Computed values

VTiCN (space group P4/mmm) (-1% uniaxial strain along [001]) was studied in DFT (LDA) (remark: doubtful), where its elastic strain energy equals 1.920 meV atom⁻¹.
Within optB88-vdW, Rb$_2$CdHfSe$_4$ (space group No. 187) is found to have a calculated band-gap energy of 0.00 eV.
wurtzite GaN (space group P63mc) (-0.5% biaxial strain in the (0001) plane) was studied in DFT (PBE), where its elastic strain energy equals 0.718 meV atom⁻¹ and its ⟨σ$_∥$⟩ (tension positive) equals -1.981 GPa.
Within Stillinger-Weber (force field), CdHgSTe (space group No. 156) (+1.2% strain applied along the [0001] axis) is found to have an elastic strain energy of 0.874 meV atom⁻¹ and a tension-positive uniaxial stress of 0.809 GPa.